r²SCAN+rVV10 gives monoclinic F3N2Pd (space group C2/m) a theoretical Eg^dir of 1.01 eV.
hybrid DFT (HSE06) predicts that Li6SnI8 (space group Fm-3m) has a theoretical Eg^dir of 3.42 eV, a theoretical band gap including spin-orbit coupling of 3.00 eV and a theoretical smallest direct gap including spin–orbit coupling (SOC) of 3.32 eV.
hybrid DFT (HSE06) predicts that triclinic BO3S3Y3 (space group P-1) has a theoretical Eg^dir of 2.49 eV and a theoretical band gap including spin-orbit coupling of 2.46 eV.
hybrid DFT (HSE06) gives monoclinic Ca2K2O6W (space group C2/m) a theoretical Eg^dir of 4.94 eV, a theoretical band gap including spin-orbit coupling of 4.88 eV and a theoretical smallest direct gap including spin–orbit coupling (SOC) of 4.88 eV.
hybrid DFT (HSE06) gives orthorhombic Cl2F2KV (space group Cmmm) a theoretical Eg^dir of 3.16 eV.
hybrid DFT (HSE06) gives triclinic Ni13O42Sr18 (space group P1) a theoretical Eg^dir of 2.30 eV.
hybrid DFT (HSE06) gives Cs3TlHg2Br8 (space group P-3m1) a theoretical Eg^dir of 3.05 eV, a theoretical band gap including spin-orbit coupling of 2.42 eV and a theoretical smallest direct gap including spin–orbit coupling (SOC) of 2.98 eV.
hybrid DFT (HSE06) predicts that monoclinic BaLa2O7W (space group P21/c) has a theoretical Eg^dir of 4.46 eV, a theoretical band gap including spin-orbit coupling of 4.40 eV and a theoretical smallest direct gap including spin–orbit coupling (SOC) of 4.41 eV.